First-principles data

Nb3Sn(100) grown on SrO(100) / r2SCAN+rVV10 (remark: this method failed a lab check: work of separation) / work of separation (WoS) 1.64 J/m^2
HfS2/MoSSe van der Waals heterostructure / r2SCAN+rVV10 with HSE06 band edges (remark: this method failed a lab check: barrier for holes) / valence band offset ΔE_v (positive if lower in HfS2) 1.26 eV